Formula; Space group; Case; Theory; Remark; Result
gas-phase reaction Sb(NHMe)3 → SbH(NHMe)2 + HN=CH2; -; -; PBE0-D3(BJ); -; "imaginary frequency of the transition state (absolute value) 776 1/cm; r‡(C···H), breaking 1.454 Å; r‡(Sb···N), breaking 2.562 Å; transition-state Sb-H bond length (bond being formed) 1.941 Å"
CHCHCC* dissociation into C2H2* and C2* on the Al/Rh-terminated RhAl(110) surface; -; -; harmonic transition-state theory on r2SCAN+rVV10//rev-vdW-DF2; the same calculation in rev-vdW-DF2 missed its lab check on barriers; "log₁₀ of the forward rate constant kf (s⁻¹) at 200 °C -2.4; log₁₀ of the forward rate constant kf (s⁻¹) at 300 °C 0.2; log₁₀ of the forward rate constant kf (s⁻¹) at 400 °C 2.1; log₁₀(k_−1/s⁻¹), reverse step, per site with θ = 1 for each reacting adsorbate, T = 300 °C -1.6"
PtAl; P213; stoichiometric crystal; PBEsol + transition-state theory with r2SCAN vibrations; "the same calculation in r2SCAN missed its lab check on diffusion in compounds; a lower path may exist"; "Ea(Df.u., 300 °C) for net transport of whole formula units, non-tracer 3.94 eV; log10 of the mass-transport (not tracer) diffusion coefficient of whole formula units in cm²/s at 100 °C -52.8; log10 of the mass-transport (not tracer) diffusion coefficient of whole formula units in cm²/s at 300 °C -34.2; log10 of the mass-transport (not tracer) diffusion coefficient of whole formula units in cm²/s at 400 °C -29.1"
the reaction SiH2CH3* → CH3* + SiH2* on Co/Si-terminated CoSi(100); -; -; r2SCAN+rVV10//rev-vdW-DF2; "the same calculation in rev-vdW-DF2 missed its lab check; the slab's lower magnetic state isn't used"; activation energy from the adsorbed reactant 0.82 eV
(0001) face of beta-Si3N4 bearing 6.0 NH2 and 6.0 NH species per square nanometre; -; "surface N atom (bonded to H and Si, and to Si of the adsorbate; accepting an H bond from N, donating an H bond to N; level with the adsorbate-free surface's top heavy atom) beside the adsorbed product of the step N-SiH(NMe2)2* + NH3 → N-SiH(NH2)(NMe2)* + HNMe2 (earlier: SiH(NMe2)3 binds at N-H and loses NMe2 as HNMe2), coverage = 0.67/nm2"; r2SCAN on r2SCAN+rVV10 geometries; the product may have lower forms; "initial-state Bader charge of N (no core hole) -2.02 e; QTAIM charge of N in the presence of the core hole, including the hole's charge -1.60 e"
Si(100)-(2×1), with one F on each dimer atom; -; "etch step (*Si)2(*SiF)CF + HF(g) → (*Si)(*SiF)CHF + *SiF (HF breaking the C-Si back bond; C in place of the reacting Si atom), 1.18 nm² cell"; transition-state theory on HSE06-D3(BJ)//r2SCAN+rVV10 with a ωB97M-V cluster correction; r2SCAN+rVV10 missed its lab check on barriers; "log10 of the reaction rate per free site in s⁻¹ from the gas phase at 1 Torr and 25 °C -23.0; log10 of the reaction rate per free site in s⁻¹ from the gas phase at 1 Torr and 250 °C -11.8; log10 of the reaction rate per free site in s⁻¹ from the gas phase at 1 Torr and 600 °C -5.8; base-10 logarithm of the first-order rate constant in s⁻¹ for reaction of the adsorbed reactant at 25 °C -18.6; base-10 logarithm of the first-order rate constant in s⁻¹ for reaction of the adsorbed reactant at 250 °C -5.3; base-10 logarithm of the first-order rate constant in s⁻¹ for reaction of the adsorbed reactant at 600 °C 1.8"
amorphous SiC:H with a hydrogen content of 42 at.% (simulation cell Si40C44H60); -; one Xe atom; transition-state theory on r2SCAN on r2SCAN+rVV10 geometries; "not checked against measurements; the glass is a bond-switching model; uncertain by an order of magnitude or more; a real film may be far more permeable; in some cells the top is approximate, as no saddle converged"; "decadic logarithm of the gas permeability coefficient in mol/(m s Pa), low-concentration limit, 25 °C, median of 5 model cells -83.8; decadic logarithm of the gas permeability coefficient in mol/(m s Pa), low-concentration limit, 200 °C, median of 5 model cells -58.2; decadic logarithm of the gas permeability coefficient in mol/(m s Pa), low-concentration limit, 400 °C, median of 5 model cells -45.2"
gas-phase dissociative electron attachment e⁻ + InMe3(C2H4) → InMe2(C2H4)⁻ + CH3; -; -; PBE0-D3(BJ)//ωB97X-D3(BJ); not checked against measurements; 0 K thermochemical limit for the reaction 1.73 eV
low-density a-InGaZnO4 (ρ = 4.75 g/cm³); -; "O atom (bonded to 1 In, 2 Ga and 1 Zn; 3.12 Å from the defect) at an O vacancy holding one H (charge +1; as H on metal; the missing O was bonded to 1 In, 1 Ga and 2 Zn; nearest metals Zn at 1.7 Å, Zn at 1.9 Å, Ga at 2.2 Å, In at 2.5 Å and Zn at 3.1 Å)"; LAK on r2SCAN geometries; "such values missed their lab check; a learned potential made the glass"; ¹⁷O quadrupolar coupling constant C_Q -3.35 MHz
orthorhombic Pca2₁ HfO2; -; single-domain (001) epitaxial film at +2% in-plane biaxial strain, 1 ∥ long axis, 3 ∥ polarization defined relative to the fluorite phase; r2SCAN+rVV10; not checked against measurements; "elastic modulus C11 285 GPa; elastic modulus C22 392 GPa; elastic modulus C33 372 GPa; elastic modulus C23 113 GPa; elastic modulus C13 76 GPa; elastic modulus C12 88 GPa"
Σ17(223)[1-10] symmetric tilt grain boundary of fcc rhodium; -; -; RPBE; not checked against measurements; separation energy 3.01 J m⁻²
monoclinic (P21/c) ZrO2 with Al on 3.12% of the cation sites, Y on 3.12% of the cation sites and compensating vacancies on 1.56% of the O sites; -; stress-free, one quasi-random Zr30AlYO63 cell; DFT-LDA; not checked against measurements; "min(apc, bpc, cpc) 5.095 Å; pseudocubic lattice parameter bpc, with apc ≤ bpc ≤ cpc 5.171 Å; longest edge of the pseudocubic cell 5.231 Å"
bare TiN(100); -; "C atom (in C8H10O2Ru; bonded to O and Ru; C-O 1.19 Å, C-Ru 1.80 Å) of the adsorbed product of the step Ru(dmbd)(CO)3 → Ru(dmbd)(CO)2* + CO* (dmbd = 2,3-dimethylbutadiene), coverage 0.86 per nm²"; r2SCAN ΔSCF on r2SCAN+rVV10 geometries; "its lab check passed, but had no case like this; the product may have lower forms"; binding energy of the C 1s photoemission line (zero at the Fermi level, calibrated using one measured line) 286.37 eV
PH3 on the 0.5 ML threefold-O (2×1) precovered Mo(110) surface; -; molecularly adsorbed at 0.89 per nm²; r2SCAN+rVV10; -; "E_def(surface) 0.20 eV; molecular deformation energy on adsorption 0.08 eV; interaction energy (E_int) of the distorted fragments, adsorbate and surface -1.44 eV; nonlocal vdW term of the adsorption energy -0.25 eV; ΔZPVE upon adsorption 0.10 eV; highest harmonic vibrational frequency of the adsorbate 2451 1/cm"
gaseous CF3CF=CH2; -; name: 2,3,3,3-tetrafluoropropene; ωB97M-V without VV10//ωB97X-D3(BJ); -; "net dipole moment 2.21 D; orientationally averaged static electronic polarizability 6.22 Å^3"
hydroxylated MgO(111) with 13.1 bridging OH groups nm⁻²; -; reaction O-H* + SiMe3(NMe2) → O-SiMe3* + HNMe2 (first ligand exchange), 0.91 nm² supercell; ωB97M-V//r2SCAN+rVV10; "not checked against measurements; other bonds change too"; "net reaction energy including product desorption, from separated reactants to separated products -0.88 eV; reaction energy from separated reactants to adsorbed products, before desorption -1.42 eV; energy of desorption of the gaseous product 0.54 eV"
hydroxyl-terminated α-Al2O3(0001) at a bridging OH coverage of 15.3 nm⁻²; -; "C atom (in C8H10O2Ru; bonded to O and Ru; one of 2 alike) of the adsorbed product of the step Ru(dmbd)(CO)3 → Ru(dmbd)(CO)2* + CO (dmbd = 2,3-dimethylbutadiene), coverage = 0.73/nm2"; PBEsol ΔSCF on r2SCAN+rVV10 geometries; "its lab check passed, but had no case like this; the product may have lower forms"; EB(C 1s) (adsorbate-free surface E_vac = 0, calibrated to one experimental line) 291.43 eV
the gas-phase dissociative ionization e⁻ + CrO2(OH) → CrO(OH) + O⁺ + 2 e⁻; -; -; PBE0-D3(BJ)//ωB97X-D3(BJ); "not checked against measurements; the double hybrid and the other functionals disagree"; 0 K thermochemical limit for the reaction 18.21 eV
gaseous Zr(tBu)Cl3⁻; -; doublet, anion of: (tert-butyl)trichlorozirconium; ωB97X-D3(BJ); -; "zirconium–carbon distance (centre to ligand) 2.266 Å; zirconium–chlorine distance (centre to ligand) 2.445 Å; smallest angle subtended at zirconium by its carbon and chlorine neighbours 97 deg; largest ∠C–Zr–Cl 122 deg; smallest ∠(Cl–Zr–Cl) 105 deg; θ_max(Cl–Zr–Cl) 131 deg"
non-crystalline In-Ga oxide of metal composition In:Ga = 3:1; -; "O atom (bonded to 4 In; 3.29 Å from the defect) at an O vacancy (charge +2; the missing O was bonded to 3 In; nearest metals In at 2.2 Å, In at 2.3 Å, In at 2.3 Å, In at 3.6 Å and In at 3.6 Å)"; r2SCAN meta-GGA; "not checked against measurements; a learned potential made the glass; without the cell's charged background, about 0.2 eV higher per unit of positive charge; with the core hole its sign may differ"; "initial-state O 1s core-level binding energy shift relative to the O average in the defect-free film -0.02 eV; initial-state O 1s core-level binding energy shift relative to the same atom in the defect-free structure 0.20 eV"
H interstitial in 5:1:3 (In:Ga:Zn) amorphous In-Ga-Zn oxide; -; 168-atom cell, configuration 2; DD-PBE0; "a learned potential made the glass; the activation energy is too high, to judge by measurements"; effective long-range hopping barrier with the deepest site as energy zero, charge +1 1.71 eV
sphalerite (zinc sulfide); -; substitutional As on the S site (As_{S}); r2SCAN meta-GGA; the spin is unsure; "number of unpaired electrons (q = 0) 1; number of unpaired electrons (q = -1) 0.0"
gaseous As(SiH3)2; -; name: bis(silyl)arsenic; ωB97X-D3(BJ); -; energy of zero-point vibrations 1.387 eV
conversion of RuF5(g) + 5/2 SiH(CH3)3(g) into Ru(s) + 5/2 SiF(CH3)3(g) + 5/2 HF(g); -; -; optB88-vdW//rev-vdW-DF2; this method missed its lab check, putting depositions too far uphill; "electronic energy change of the reaction, ΔE -7.63 eV; thermodynamic driving force as ΔG of reaction at 200 °C, each gas at 1 bar -8.29 eV; thermodynamic driving force as ΔG of reaction at 300 °C, each gas at 1 bar -8.45 eV; thermodynamic driving force as ΔG of reaction at 400 °C, each gas at 1 bar -8.62 eV"
amorphous Ga2O3; -; "Ga atom (bonded to 5 O; to 4 O without the defect; 3.81 Å from the defect) at an O vacancy holding one H (charge -1; as H on metal; the missing O was bonded to 3 Ga; nearest metals Ga at 1.7 Å, Ga at 1.9 Å, Ga at 2.3 Å, Ga at 3.4 Å and Ga at 3.6 Å)"; HSE06 on r2SCAN geometries; "such values missed their lab check; a learned potential made the glass; metals trap two of the electrons, and in HSE06 such forms are almost never as stable as charge +1"; ⁷¹Ga QCC (C_Q) 10.5 MHz
Zn_Mo in free-standing monolayer 2H-MoSe2; -; -; rev-vdW-DF2; such values missed their lab check; "trap level Et − Ev (+/0) 0.01 eV; trap depth Ec − Et (+/0) 1.48 eV; (+1/0) charge transition level relative to the vacuum level -5.52 eV; trap level Et − Ev (0/−) 0.77 eV; trap depth Ec − Et (0/−) 0.73 eV; (0/-1) charge transition level relative to the vacuum level -4.77 eV"
clean Ge(001)-2×1, strained by −3.0% in its plane; -; reaction SiH3CH3(g) → SiH2CH3* + H* (dissociative adsorption) at the two atoms of one dimer (bare Ge and bare Ge), 2.41 nm² cell; r2SCAN+rVV10; -; "R(Si-Ge) in the transition-state geometry, new bond 2.72 Å; R(H-Ge) in the transition-state geometry, new bond 1.64 Å; R(Si-H) in the transition-state geometry, bond broken 1.84 Å; lower bound on the imaginary frequency of the transition state 301 1/cm"
SiH4 adsorbed on GaN(0001), with three Cl for every four top Ga atoms; -; coverage 0.95 per nm², intact; r2SCAN+rVV10; the slab has an unscreened polarization field; "closest nonbonded contact between adsorbate Si and surface Cl 3.65 Å; largest change in Si–H bond distance upon adsorption 0.002 Å"
α-AlF3(01-12), five-coordinated site; -; reaction Al* + 3 F* + NH3(g) → Al vacancy + AlF2(NH2)(g) + HF(g) at a top Al atom (originally bonded to 5 F), 1.92 nm² supercell; rev-vdW-DF2//r2SCAN+rVV10; r2SCAN+rVV10 missed its lab check on which materials etch; overall energy of reaction per atom etched 5.58 eV
h-boron nitride; P63/mmc; interstitial As atom (As_{i}); r2SCAN+rVV10 with HSE06 band edges; "a lower state may be missing; a further charge may be stable"; minimum stable charge q_min -2 e
splitting of a free BHF2 molecule into neutral BHF and F fragments; -; -; ωB97M-V//ωB97X-D3(BJ); not checked against measurements; bond dissociation energy D_0 7.44 eV
the reaction Ti(N(CH3)2)3(Cp)* → Ti(CH3NCH2)(N(CH3)2)2(Cp)* + H* on Si-terminated TiSi(210) (axes b < c < a); -; -; harmonic transition-state theory on r2SCAN+rVV10//rev-vdW-DF2; the same calculation in rev-vdW-DF2 missed its lab check on barriers; "log₁₀ of the forward rate constant kf (s⁻¹) at 200 °C 4.7; log₁₀ of the forward rate constant kf (s⁻¹) at 300 °C 6.0; log₁₀ of the forward rate constant kf (s⁻¹) at 400 °C 6.9; log₁₀(k_−1/s⁻¹), reverse step, per site with θ = 1 for each reacting adsorbate, T = 300 °C 8.4; log10 of the reaction probability per gas-surface collision at 300 °C -2.7"